r2SCAN+rVV10 gives Cs4RbInPb8 [No. 166] a mass per unit volume of 6.71 g/cc, a signed distance to the hull of all other phases (positive above) of 13 meV atom⁻¹ and an atomization energy per atom of 2.56 eV/atom.
r2SCAN+rVV10 predicts that HgTe2 [No. 115] has a mass per unit volume of 7.99 g/cc, a signed distance to the hull of all other phases (positive above) of 263 meV atom⁻¹, an atomization energy per atom of 1.76 eV/atom and a D(EF) of 0.57 per eV per atom.
DFT (r2SCAN) gives Re4Al7Ge [No. 99] a mass per unit volume of 9.72 g/cc, a signed distance to the hull of all other phases (positive above) of 63 meV atom⁻¹, an atomization energy per atom of 5.21 eV/atom and a D(EF) of 0.51 per eV per atom.
DFT (r2SCAN) gives NaTiS2 [No. 194] a mass per unit volume of 3.03 g/cc, a signed distance to the hull of all other phases (positive above) of 17 meV atom⁻¹, an atomization energy per atom of 4.50 eV/atom and a D(EF) of 0.27 per eV per atom.